[r²SCAN] ZnPd3O6 (space group Cmmm): electron mass (along b) = 0.43 m_e, electron mass (along a) = 0.71 m_e, electron mass (along c) = 1.3 m_e
[r2SCAN+rVV10] Na2TlIrCl8 (space group P2/m): volume = 24.1 Å³ per atom
[r2SCAN+rVV10] V3MoSe8 (space group Pm): spin polarisation of current = 5 %
[r²SCAN] FeNi2Rh (space group I4/mmm): absorption of a small sphere in water (400 to 700 nm) = 9.9 μm²/μm³, absorption of a small sphere in water (700 to 1350 nm) = 3.3 μm²/μm³